Calculated properties

Formula  Space group  Case  Theory  Work function [eV]
Ta6VPt  Pm-3  (110) surface, ending in 2 Ta over 2 Ta and 2 Ta  r²SCAN  3.68
κ-Hf₉Mo₄Si  -  (101̄1) facet, terminated by a half-occupied layer of Mo, with Hf beneath  r²SCAN  3.86